Computed values

Bi₂Au₂Cs [P2₁/m], V_Bi× by r2SCAN+rVV10 => total magnetic moment change ΔM upon vacancy formation 0.00 μ_B
G-La2Si2O7 [P21/c], neutral O vacancy by r2SCAN => total magnetic moment change ΔM upon vacancy formation 0.00 μ_B
CdCu₂GeTeS₃ [Cm], V_Cu× by r2SCAN => total magnetic moment change ΔM upon vacancy formation 0.00 μ_B
NiSn(BO3)2 [R-3], neutral O vacancy by r2SCAN => total magnetic moment change ΔM upon vacancy formation 0.00 μ_B
V6IrAl [Pm-3], neutral V vacancy by r2SCAN => total magnetic moment change ΔM upon vacancy formation 1.07 μ_B
InMg₂AgTe₄ [I4̄2m], V_Ag× by r2SCAN+rVV10 => total magnetic moment change ΔM upon vacancy formation 0.00 μ_B
VTi₁₅O₂₄ [P1], v_O× by r2SCAN => total magnetic moment change ΔM upon vacancy formation -0.14 μ_B
tribarium silicate [I4/mcm], V_O× by r2SCAN => total magnetic moment change ΔM upon vacancy formation 0.00 μ_B
Al₂CTe [I4̄2d], V_Al× by r2SCAN => total magnetic moment change ΔM upon vacancy formation 1 μ_B
defect chalcopyrite cadmium thioaluminate [I4̄], V_Cd× by r2SCAN => total magnetic moment change ΔM upon vacancy formation 2 μ_B
chalcopyrite silver gallium telluride, V_Ga× by r2SCAN+rVV10 => total magnetic moment change ΔM upon vacancy formation 0.00 μ_B
SnMgBi₂O₆ [P2₁/c], V_Bi× by r2SCAN => total magnetic moment change ΔM upon vacancy formation 1 μ_B
Ir₆VTi₅ [Immm], v_Ti× by r2SCAN => total magnetic moment change ΔM upon vacancy formation 0.08 μ_B
half-Heusler SnPtTi, V_Pt× by r2SCAN => total magnetic moment change ΔM upon vacancy formation 0.00 μ_B
Zr₇Sr₂O₁₆ [R3̄], V_O× by r2SCAN => total magnetic moment change ΔM upon vacancy formation 0.00 μ_B
double perovskite Ca2MnReO6 [P21/c], neutral O vacancy by r2SCAN => total magnetic moment change ΔM upon vacancy formation 2 μ_B
AgZr₃N [Cmcm], V_N× by r2SCAN => total magnetic moment change ΔM upon vacancy formation 0.00 μ_B
Ti₂Sc₂O₇ [C2/m], V_O× by r2SCAN => total magnetic moment change ΔM upon vacancy formation 0.00 μ_B
CdV₂C [P6₃/mmc], v_C× by r2SCAN => total magnetic moment change ΔM upon vacancy formation -1.38 μ_B
GaGeSe [R3̄m], V_Se× by r2SCANh => total magnetic moment change ΔM upon vacancy formation 0.00 μ_B
V₂ZnO₄ [I4₁/a], v_V× by r2SCAN+U => total magnetic moment change ΔM upon vacancy formation 1 μ_B
SnIrCa [Pnma], V_Ca× by r2SCAN => total magnetic moment change ΔM upon vacancy formation 0.00 μ_B
Sb3Te2Se2 [C2/m], neutral Sb vacancy by r2SCAN+rVV10 => total magnetic moment change ΔM upon vacancy formation 0.00 μ_B
Sn₂Zr₄CN [Pmma], V_N× by r2SCAN => total magnetic moment change ΔM upon vacancy formation 0.00 μ_B
AgSc₃N [C2/c], V_N× by r2SCAN => total magnetic moment change ΔM upon vacancy formation 0.00 μ_B
layered perovskite distrontium iridium tetroxide, V_O× by r2SCAN => total magnetic moment change ΔM upon vacancy formation 0.23 μ_B
clinopyroxene magnesium metagermanate, V_Mg× by r2SCAN => total magnetic moment change ΔM upon vacancy formation 0.00 μ_B
Al₅CoFe₄ [P4/mmm], V_Co× by r2SCAN => total magnetic moment change ΔM upon vacancy formation 1.24 μ_B
Be₂MgY₂Si₂O₁₀ [P2₁/c], V_O× by r2SCAN => total magnetic moment change ΔM upon vacancy formation 0.00 μ_B
potassium aluminate [I4̄2d], V_Al× by r2SCAN+rVV10 => total magnetic moment change ΔM upon vacancy formation 3 μ_B
gold triiodide [P2₁/c], V_I× by r2SCAN+rVV10 => total magnetic moment change ΔM upon vacancy formation 1 μ_B
RhLaAs [I4₁md], V_La× by r2SCAN => total magnetic moment change ΔM upon vacancy formation 0.00 μ_B